[DFT-PBEsol] Mg2BeTe3 (magnesium beryllium telluride) (Cc): hole mass (harmonic mean over directions) = 0.412 m_e, shear modulus (Hill average) = 17.15 GPa, Young's modulus (Hill average) = 45.37 GPa, Poisson's ratio (Hill average) = 0.323, longitudinal speed of sound in a polycrystal = 3.956 km/s
[LAK] Cs2KNb3O9 (cesium potassium niobium oxide) (P3m1): hole mass (harmonic mean over directions) = 2.038 m_e
[DFT-PBEsol] HgCaC4N4S4 (I-4): hole mass (harmonic mean over directions) = 3.736 m_e
[DFT (r2SCAN)] RbSbTe2 (R3m): hole mass (harmonic mean over directions) = 1.023 m_e
[DFT (r2SCAN)] Ca6TiS8 (calcium titanium sulfide) (Fm-3m): hole mass (harmonic mean over directions) = 0.671 m_e
[DFT (r2SCAN)] Cu2InAlO4 (copper indium aluminum oxide) (C2/m) (remark: doubtful): hole mass (harmonic mean over directions) = 3.222 m_e
[rVV10] TiSiO4 (P2/c): hole mass (harmonic mean over directions) = 1.609 m_e
[rSCAN] Ba2SbCl (R-3m): hole mass (harmonic mean over directions) = 0.711 m_e
[MGGAC] Be2PbZnTe4 (beryllium lead zinc telluride) (P3m1): hole mass (harmonic mean over directions) = 0.471 m_e
[DFT-PBEsol] Al2NP (Pmc21): hole mass (harmonic mean over directions) = 0.439 m_e, shear modulus (Hill average) = 64.12 GPa, Young's modulus (Hill average) = 164.8 GPa, Poisson's ratio (Hill average) = 0.285, Vickers hardness (empirical estimate) = 9.681 GPa
[DFT (LDA)] Ca2HgI4 (calcium mercury iodide) (R-3m): hole mass (harmonic mean over directions) = 0.609 m_e
[DFT-PBEsol] Hg3PbS3Te (Pmn21): hole mass (harmonic mean over directions) = 0.568 m_e, shear modulus (Hill average) = 8.51 GPa, Young's modulus (Hill average) = 23.34 GPa, Poisson's ratio (Hill average) = 0.372, longitudinal speed of sound in a polycrystal = 2.294 km/s
[AM05] ScZn2SbSO5 (P1): hole mass (harmonic mean over directions) = 1.220 m_e
[DFT (r2SCAN)] Mg3HfZr2Ir3Al3 (Imm2) (remark: doubtful): hole mass (harmonic mean over directions) = 0.608 m_e
[r2SCAN+D3(BJ)-ATM] KGaO2 (P63/mmc) (remark: doubtful): hole mass (harmonic mean over directions) = 1.540 m_e
[DFT-PBEsol] Li5Cl4F (R-3m): hole mass (harmonic mean over directions) = 1.420 m_e
[DFT (LDA)] GeSi9 (R3m): hole mass (harmonic mean over directions) = 0.203 m_e
[AM05] Bi2ZrO5 (bismuth zirconium oxide) (Cmc21) (remark: doubtful): hole mass (harmonic mean over directions) = 1.611 m_e
[DFT (r2SCAN)] Hg2InAlCl4 (mercury indium aluminum chloride) (Cm): hole mass (harmonic mean over directions) = 0.228 m_e, shear modulus (Hill average) = 2.95 GPa, Young's modulus (Hill average) = 7.98 GPa, Poisson's ratio (Hill average) = 0.354, longitudinal speed of sound in a polycrystal = 1.705 km/s
[BEEF-vdW] Mo3WO12 (molybdenum tungsten oxide) (P1): hole mass (harmonic mean over directions) = 1.926 m_e, energy of mixing from WO3 and MoO3 in the P21/c structure = 3.929 meV/atom
[DFT (LDA)] Ge3SeTe2 (C2/c) (remark: doubtful: the gap is so narrow that the bands may be inverted): hole mass (harmonic mean over directions) = 0.025 m_e
[optB88-vdW] Na8SeS3 (Pm-3m) (remark: doubtful): hole mass (harmonic mean over directions) = 0.924 m_e
[LAK] BeCd3Se4 (beryllium cadmium selenide) (I-42m): hole mass (harmonic mean over directions) = 0.352 m_e
[TASK] Li2BaGeO4 (I-42m) (remark: doubtful): hole mass (harmonic mean over directions) = 1.248 m_e
[HLE17] PbCd4Se5 (lead cadmium selenide) (I-4) (remark: doubtful): hole mass (harmonic mean over directions) = 1.414 m_e
[r2SCAN+rVV10] Na2PbSnCl6 (sodium lead tin chloride) (R3): hole mass (harmonic mean over directions) = 1.887 m_e
[DFT-PBEsol] BaSiCl6 (Fm-3m) (remark: doubtful): hole mass (harmonic mean over directions) = 2.806 m_e
[AM05] BaSrCa2O4 (P4/mmm) (remark: doubtful): hole mass (harmonic mean over directions) = 0.802 m_e
[TASK] LiY2AuO2Te2 (P-4m2): hole mass (harmonic mean over directions) = 0.492 m_e
[r2SCAN+D3(BJ)] In2S2Te (I41md) (remark: doubtful): hole mass (harmonic mean over directions) = 2.273 m_e
[DFT-PBEsol] SrAu2O2 (strontium gold oxide) (I41/amd): hole mass (harmonic mean over directions) = 0.263 m_e, highest zone-centre vibration of the computed cell = 554.7 cm⁻¹
[MS2] KLaSe2 (potassium lanthanum selenide) (R-3m): hole mass (harmonic mean over directions) = 0.675 m_e